Computed values

Task: estimate the AM05 result for Ti on the Sc site in Cu5Sc (F-43m, No. 216) (1 in 4) (remark: doubtful: it includes the strain energy of another functional's geometry).
Answer: substitution energy E_sub 0.83 eV

Q: What does PBEsol give for Nb on the Ta site in Co3Ta (I4/mmm, No. 139) (1 in 8)?
A: The substitution energy E_sub is 0.23 eV.